DFT results

a near-interface carbon interstitial in SiO2/4H-SiC(11-20) (0.7 Å into the 4H-SiC from interface 2, bonded to 1 C + 3 Si at charge +2, bonded to 1 C + 3 Si at charge -2) was studied in HSE06 (remark: one site in one model; a metastable level; includes a wider rearrangement of the stack; the defect moves or rebonds away from this site; not converged with the cell's size; this method missed its lab check), where its vertical level above valence band of 4H-SiC (charge -1 to -2) equals 2.63 eV, its relaxation energy after the vertical transition (charge -1 to -2) equals 0.57 eV, its vertical level above valence band of 4H-SiC (charge -2 to -1) equals 1.49 eV, its relaxation energy after the vertical transition (charge -2 to -1) equals 0.57 eV and its mass-weighted displacement ΔQ between the charge states (-1/-2) equals 1.5 amu^½ Å.